r²SCAN+rVV10 on rev-vdW-DF2 geometries gives an ordered monolayer of the aminosilane C11H19NSi (O-H* + R-SiMe2(NMe2) → O-SiMe2R* + HNMe2, R = benzyl) on SiO2(101) (α-cristobalite, 4.9 single Si-OH/nm²) (2.45 molecules per nm², 2 per cell) (remark: this kind of calculation missed its lab check; such changes were mostly too negative) a change in work function on coating (the step in the vacuum level, with no band bending) of -0.63 eV.
vdW-DF2 predicts that BuSH adsorbed on bare RuO2(110) (coverage 0.85 per nm², reacted: split into C4H9S (on Ru) and H (on O), 1 S-H bond opened) (remark: the same calculation in r2SCAN+rVV10 missed its lab check; other products may be lower) has a reactive adsorption energy from the gas (negative if exothermic) of -2.17 eV.